Computed values

crystal	functional	remark	segregation energy from the energetically most favorable site in bulk tungsten (negative if exothermic) [eV]
F diffusion along the Σ9 (221)[1-10] STGB in bcc W	RPBE	the same calculation in r2SCAN missed its lab check; may depend on the cell's width	-3.40